Simulation summary

We ran HSE on the fluorine–fluorine complex (F_i–F_i) in IGZO (P2/m, no. 10) (Ga and Zn ordered in rows, charge -1, spin 1/2, about Cs symmetry, nucleus: Ga with 1 F at 1.89 Å and 5 O at 1.91 to 2.11 Å, 1.91 Å from the atom with the most spin, mean of 2 alike) (remark: this charge is never the stable one; the isotropic part lacks core polarization) and found that its principal value of A(⁶⁹Ga) closest to zero is -70.1 MHz, its intermediate-magnitude principal value of the ⁶⁹Ga hyperfine tensor is -70.6 MHz and its ⁶⁹Ga principal hyperfine coupling constant (largest in magnitude) is -71.2 MHz. When an isolated slab with 6 metal-atom layers built from bulk P21/c ZrO2 in the (100) orientation (after adsorption of 1 H2O per 28 Å² on each of the two surfaces) is calculated with HSE06 on r2SCAN+rVV10 geometries (remark: not checked against measurements), the ΔE vs. bulk m-phase (P21/c) and free H2O at 0 K is 201.9 meV per cation. We ran HSE on orthorhombic dimolybdenum carbide (r2SCAN-optimized geometry with lattice parameters a < c < b) and found that its average Fermi velocity is 5.53 ×10⁵ m/s. When an H atom (neighbours Ga at 1.65 Å (which has 3 O), Zn at 1.82 Å (3 O), In at 2.22 Å (5 O); nearest O at 2.62 and 2.66 Å) at an O vacancy holding one H (charge -1; as H on metal; the missing O was bonded to 1 In, 1 Ga and 2 Zn; nearest metals Zn at 2.0 Å, Ga at 2.0 Å, In at 2.1 Å, Zn at 2.3 Å and Zn at 3.4 Å) in amorphous mixed oxide of indium, gallium and zinc in the atomic proportions 1:1:2 is calculated with LAK on r2SCAN geometries (remark: such values missed their lab check, which had only other elements; a learned potential made the glass; it may ionize in a larger cell; metals trap two of the electrons, and in HSE06 such forms are almost never as stable as charge +1), the NQCC C_Q for ²H is 0.063 MHz and the asymmetry ηQ of the quadrupole coupling tensor is 0.63. When the reaction SiH2Cl2(g) + H* → SiHCl2* + H2(g) (exchange with a surface group; the two bonds swap partners) at a surface Ge atom on (110) face of germanium capped with hydrogen atoms (1.36 nm² surface cell) is calculated with transition-state theory on RPBE//r2SCAN+rVV10 (remark: not checked against measurements), the base-10 logarithm of the per-site rate (s⁻¹, per free site) of barrier crossing from the gas at 1 Torr and 300 °C is -20.4, the base-10 logarithm of the per-site rate (s⁻¹, per free site) of barrier crossing from the gas at 1 Torr and 400 °C is -17.1 and the base-10 logarithm of the per-site rate (s⁻¹, per free site) of barrier crossing from the gas at 1 Torr and 500 °C is -14.6. When the 11 O atoms (those within 4 Å of the defect) at interstitial H (charge -1; as H on metal; nearest metals Zn at 1.6 Å, In at 2.1 Å, Zn at 2.6 Å, Zn at 2.7 Å and Zn at 3.1 Å) in amorphous In-Ga-Zn oxide (In:Ga:Zn = 3:1:2) is calculated with r²SCAN (remark: not checked against measurements; a learned potential made the glass; usually not the lowest form at this charge; without the cell's charged background, about 0.2 eV higher per unit of positive charge), the mean initial-state ΔEB(O 1s) relative to the same atoms with no defect is -0.12 eV. We ran r2SCAN-D4//ωB97X-D3(BJ) on gaseous OsI2⁺ (sextet, cation of: osmium diiodide) and found that its Eel(quartet) − Eel(sextet) is 0.20 eV. When the gas-phase dissociative electron attachment e⁻ + SbCl2(SH) → SbCl2⁻ + SH is calculated with PBE0-D3(BJ)//ωB97X-D3(BJ) (remark: not checked against measurements; a ground state's spin is unsure), the 0 K thermochemical threshold energy is 0.80 eV. When a free-standing (100) film of 6 cation layers cut from polar orthorhombic (Pca21) Hf0.5Zr0.5O2 (polar axis c, Hf and Zr in alternate planes, with 1 HF taken up on each face per 26 Å² cell) is calculated with r2SCAN+rVV10 (remark: not checked against measurements), the polar displacement ratio u_mid/u_bulk (mid-film component along u_bulk) is 94 %, the in-plane polar displacement of cations relative to anions at the film centre (magnitude) is 0.272 Å and the polar cation shift u⊥ w.r.t. anions (film center, toward the + face) is 0.006 Å. We ran HSE06-D3(BJ)//r2SCAN+rVV10 on the etch step (*Si)2(*SiF)Si• + NF3(g) → (*Si)2(*SiF)SiF + NF2(g) (the dangling bond taking F from NF3) on Si(100)-(2×1):F with one F per dimer atom (1.18 nm² surface cell) (remark: this method missed its lab check on barriers; semilocal DFT tends to lower or remove radicals' barriers) and found that its Ea (from the adsorbed state) is 0.29 eV, its transition state energy ETS referenced to the free reactants is 0.16 eV, its reverse barrier from the adsorbed products is 3.35 eV and its ΔE_overall (maximum of later-state minus earlier-state energy, incl. desorption) is 0.29 eV. When an O vacancy in a sandwich of monoclinic ZrO2(010) between TiN(001) electrodes (monoclinic ZrO2 region, 4.3 Å away from the last atomic plane of the electrode at interface 2, bonded to 3×Zr, 9.2×10¹³ cm⁻²) is calculated with LAK (remark: one site in one model), the defect-to-electrode electron transfer (Bader charge analysis) is 0.09. When the gas-phase reaction RuOF4 + HCl → RuOClF3 + HF is calculated with ωB97X-D3(BJ), the entropy change of the reaction at 298 K and 1 bar is 8.8 J/(mol K) and the ΔZPE of reaction is 3.8 kJ/mol.